Simulation summary

[PBE+U] orthorhombic Cd2FeV2O8 [Cmce, #64]: energy of formation = -2.0 eV per atom
[DFT (r2SCAN)] monoclinic GeCSe4 [C2, #5] (remark: doubtful: it includes the strain energy of another functional's geometry): energy of formation = 0.3 eV per atom
[MACE-MPA-0 (machine-learned potential)] monoclinic NaScSn2O6 [C2/m, #12]: energy of formation = -2.2 eV per atom
[SevenNet-l3i5 (machine-learned potential)] Sn2SeS3 [R-3m]: energy of formation = -0.4 eV per atom
[LAK] LaYAl2O6 [P4/mmm] (remark: doubtful: it includes the strain energy of another functional's geometry): energy of formation = -3.6 eV per atom
[DFT (PBE)] tetragonal KLaHfZrO6 [I-4, #82]: energy of formation = -3.2 eV per atom
[DFT (PBEsol)] trigonal MgMnO2 [P3m1, #156] (remark: doubtful): energy of formation = -1.9 eV per atom
[DFT (PBE)] tetragonal Nb2AgCu [P4mm, #99] (remark: doubtful: it includes the strain energy of another functional's geometry): energy of formation = 0.2 eV per atom
[DFT (r2SCAN)] rhombohedral ordered Sn0.75Si0.25 [R3m, #160]: energy of formation = 0.1 eV per atom
[DFT (PBEsol)] tetragonal ordered CdS0.5Te0.5 [P4/mmm, #123]: energy of formation = -0.3 eV per atom
[PBE+U] orthorhombic Sr2YFe4O8 [Cmmm, #65]: energy of formation = -2.3 eV per atom
[DFT (r2SCAN)] tetragonal La3Mo2N3O4 [I-4m2, #119]: energy of formation = -2.2 eV per atom